Computed values

| formula | symmetry | case | theory | remark | result |
|---|---|---|---|---|---|
| magnesium monoxide | Fm-3m | B replacing Mg (B_{Mg}), charge 0, spin 1/2, about C3v symmetry, nucleus: Mg with 6 O at 2.03 to 2.12 Å and 1 B at 2.53 Å, 2.53 Å from the atom with the most spin, mean of 3 alike | DD-PBE0 on HSE06 geometries | - | e²qQ/h for ²⁵Mg -1.65 MHz; atomic spin population (Voronoi partitioning) 0.005 electrons |
| free-standing 2H-WSe2 monolayer with Sb at the Se site | - | - | rev-vdW-DF2 | - | thermodynamically stable charge state with the Fermi level at mid-gap -1 e |
| PF2 on Al-terminated RuAl(100) | - | - | optB88-vdW//rev-vdW-DF2 | the same calculation in rev-vdW-DF2 missed its lab check; some starts fell apart, so it may be short-lived | formation energy referenced to gas-phase HF, PH3 and H2 -1.74 eV |
| La- and Ta-codoped o-HfO2 (Pca2₁), La at 3.12% and Ta at 3.12% of the cation sublattice | - | fully relaxed, single Hf30LaTaO64 SQS | HSE06 | not checked against measurements | theoretical band gap (counting any defect levels) 5.4 eV |
| free-standing wz-ZnO(10-10) (bulk space group P6_3mc, thickness of 6 cation layers) | - | 1 adsorbed H2O per face in a 2×1 cell (34 Å²) | r2SCAN+rVV10 | not checked against measurements | separation of cation layers 1 and 2 (layer 1 outermost, mean of the two faces) 2.774 Å; separation of cation layers 2 and 3 (layer 1 outermost, mean of the two faces) 2.793 Å; separation of cation layers 3 and 4 (layer 1 outermost, mean of the two faces) 2.796 Å |
| monoclinic ZrO2 | P21/c | Cl on O's site next to interstitial O, charge +1, on the O site with 3 Zr at 2.05 to 2.16 Å, atom: Cl with 4 Zr at 2.45 to 2.93 Å and 10 O at 2.59 to 3.10 Å, part of the defect | r2SCAN | - | net Bader charge on Cl in the ground state -0.68 e |
| the reaction Me-amd* + NH3* → HMe-amd* + NH2* on Ir(111) | - | HMe-amd: N,N'-dimethylacetamidine, Me-amd: N,N'-dimethylacetamidinate | r2SCAN+rVV10//rev-vdW-DF2 | not checked against measurements | reaction energy at infinite separation of the adsorbed species 0.42 eV |
| bilayer of a-HfO2 on top of a-InGaZnO4 | - | O atom (bonded to 1 Ga at 1.89 Å, 1 Zn at 1.90 Å and 2 In at 2.24 to 2.38 Å; 6.4 Å into the amorphous InGaZnO4 from the interface) in a stack | HSE06 ΔSCF | atoms' shifts narrowly missed their lab check; one small model of the interface | EB − ⟨EB⟩ for O 1s (average taken inside the amorphous InGaZnO4) 0.48 eV |
| c-diindium trioxide | - | Cr replacing In (Cr_{In}), charge 0, spin 3/2, on the In site with 6 O at a mean 2.18 Å, about S6 symmetry, nucleus: O with 1 Cr at 2.05 Å and 3 In at 2.16 to 2.23 Å, 2.05 Å from the atom with the most spin, mean of 6 alike | PBEsol on HSE06 geometries | - | ¹⁷O isotropic hyperfine coupling constant -0.27 MHz; ¹⁷O anisotropic HFCC A_aniso (A∥ = A_iso + 2A_aniso) 1.34 MHz; ¹⁷O quadrupole coupling constant 1.56 MHz; atomic spin population (Voronoi partitioning) 0.006 electrons |
| Mg-substituted wurtzite BeO (41.7% cation-site substitution) | - | zero pressure, one Be28Mg20O48 SQS, single-domain state | HSE06 | not checked against measurements | elastic stiffness coefficient c11 (Voigt notation) 215 GPa; elastic stiffness coefficient c12 (Voigt notation) 90 GPa; elastic stiffness coefficient c13 (Voigt notation) 109 GPa; elastic stiffness coefficient c33 (Voigt notation) 213 GPa; elastic stiffness coefficient c44 (Voigt notation) 87 GPa |
| H2O on clean TiN(100) | - | not dissociated, surface concentration 0.86E14 cm-2 | r2SCAN+rVV10 | - | shortest bond length between an O atom of the adsorbate and an Ti atom of the surface 2.29 Å; largest Δr(O–H) upon adsorption 0.008 Å |
| α-cristobalite SiO2(101) with 4.9 Q³ silanols/nm² | - | O atom (in C7H11HfO2; bonded to C and Hf; accepting an H bond from O) of the adsorbed product of the step O-Hf(MeCp)2(OMe)* + H2O → O-Hf(MeCp)(OH)(OMe)* + MeCpH (earlier: Hf(MeCp)2Me(OMe) binds at O-H and loses Me as CH4), coverage = 0.61/nm2 | r2SCAN ΔSCF on r2SCAN+rVV10 geometries | its lab check passed, but had no case like this; the product may have lower forms | binding energy Eb of the oxygen 1s level with respect to the vacuum level of the surface without adsorbates (calibrated to one measured line) 537.28 eV; O 1s binding energy shift relative to the substrate peak -0.69 eV; initial-state contribution to the O 1s core-level shift relative to the substrate peak -0.12 eV; O 1s XPS shift due to final-state effects, measured from the substrate's own peak -0.57 eV |